LDA gives a sheet of Sn4Pb3GeSe8 (remark: doubtful) a mixing energy relative to isostructural SnGeSe2 and SnPbSe2 sheets of -2.942 meV/atom.